Task: estimate the r2SCAN ΔSCF on r2SCAN+rVV10 geometries result for a C atom (in a molecule with no bond to the surface; bonded to 2 H and 2 C) of intact adsorbed (3-aminopropyl)triethoxysilane on α-cristobalite SiO<sub>2</sub> (101) with silanol number α<sub>OH</sub> = 4.9 nm⁻² (single silanols) (0.61 nm⁻² coverage) (remark: its lab check passed, but had no case like this).
Answer: C 1s BE (vs. E<sub>vac</sub> of the adsorbate-free surface, one-point calibration to experiment) 290.64 eV

Task: estimate the PBEsol ΔSCF on r2SCAN+rVV10 geometries result for a C atom (bonded to 2 H, O and C) of intact adsorbed EtOH on Ru(0001), with a quarter layer of O in hcp hollows (2×2) (coverage 0.99 per nm²).
Answer: binding energy of the C 1s photoemission line (zero at the Fermi level, calibrated using one measured line) 286.32 eV